First-principles data

[HSE06] wurtzite GaN alloyed with Mg and Nb at 8.33% and 4.17% of the cation sites, respectively, 0 GPa, Ga42Mg4Nb2N48 quasirandom supercell, single configuration (remark: the same calculation in r2SCAN+rVV10 missed its lab check): ε∞ (E ⊥ c) = 5.18, electronic dielectric constant along [0001] = 5.33